Mg6Ir2Ag in P-3m1, Al_Mg defect (next to 4 Ir and 10 Mg), 1 in 24
functional: DFT-r2SCAN
substitution energy: -0.3 eV

Au3SnSb2 in I4/mmm, Mg_Sn defect, 1 in 5
functional: PET-OMAD-S (machine-learned potential)
substitution energy: -0.5 eV

AlB2PAs2 in Imm2, Si_As defect, 1 in 18
functional: r2SCAN+SOC
substitution energy: 1.1 eV

BaCaLa2Rh in P2/m, Sr_Ca defect, 1 in 6
functional: DFT-r2SCAN
substitution energy: 0.2 eV

LaAl in Cmcm, Cd_Al defect (10-fold site), 1 in 16
functional: vdW-DF3-opt1
remark: doubtful: it includes the strain energy of another functional's geometry
substitution energy: 0.4 eV

CoSn2 in I4/mcm, Ga substituting for Co, 1 in 8
functional: DFT-PBEsol
substitution energy: 0.9 eV

RhCo2Ni3Al6 in Amm2, Pd_Co defect (site 2 of 2), 1 in 4
functional: SevenNet-0 (machine-learned potential)
substitution energy: -0.2 eV

ordered Ge0.0625Si0.9375 in R3, P_Si defect (site 5 of 7), 1 in 30
functional: DFT-PBEsol
substitution energy: -0.1 eV

La2NiAl4Ge2 in I4/mmm, Y_La defect, 1 in 8
functional: WC
remark: doubtful: it includes the strain energy of another functional's geometry
substitution energy: -0.1 eV

LaYPd4Al2 in P-6m2, Ga substituting for Al, 1 in 8
functional: DFT-PBEsol
substitution energy: 0.1 eV

Cr23C6 in Fm-3m, Cd_Cr defect (4-fold site), 1 in 23
functional: TPSS
remark: doubtful: it includes the strain energy of another functional's geometry
substitution energy: 1.9 eV

V7Ge in Pm-3, As_Ge defect, 1 in 4
functional: MS-PBEl
remark: doubtful: it includes the strain energy of another functional's geometry
substitution energy: -0.4 eV

AgCuAl2 in P3m1, Zn substituting for Al (next to 3 Ag and 9 Al), 1 in 18
functional: DFT-r2SCAN
substitution energy: 0.1 eV

Cu2Al3 in P-3m1, Li_Al defect (6-fold site), 1 in 18
functional: SevenNet-0 (machine-learned potential)
substitution energy: -0.4 eV

NiAg11Sn4 in Pmm2, In_Sn defect (site 1 of 4), 1 in 8
functional: SOGGA
remark: doubtful: it includes the strain energy of another functional's geometry
substitution energy: 0.0 eV

Ba6PtNi in P-31c, Co substituting for Pt, 1 in 4
functional: DFT-PBEsol
substitution energy: 2.9 eV